Computed values

- tungsten in Im-3m, no. 229, I bound to a monovacancy, I coordinated by 14 W: DFT-r2SCAN vibrational energy ħω of I in the fixed host (lowest of three modes) 18 meV, vibrational energy ħω of I in the fixed host (middle of three modes) 18 meV, vibrational energy ħω of I in the fixed host (highest of three modes) 18 meV